Calculated properties

When CaAl4O7 (C2/c) is measured, the refractive index is 1.64 (single crystal, approximate, 0.4% Nd). We ran r²SCAN on grossite calcium dialuminate and found that its mean high-frequency relative permittivity is 2.680 and its n$_{∞}$ (orientational average) is 1.637.

When bismuth antimonate [I4$_{1}$/a, #88] is calculated with r²SCAN+D3(BJ), the mean high-frequency relative permittivity is 5.346, the n$_{∞}$ (orientational average) is 2.312 and the optical anisotropy Δn (n$_{e}$ − n$_{o}$) is -0.035.